Simulation summary

According to PBE, Cu2CaSi2 [I4/mmm] (at 2 GPa) has a calculated band gap of 0.00 eV.